Simulation summary

Ca/ZnS(3 ML)/Si(110) was studied in DFT-PBEsol, where its common logarithm of the midgap density of states (DOS) equals 13.06 per eV and cm² and its W_sep equals 1.28 J/m².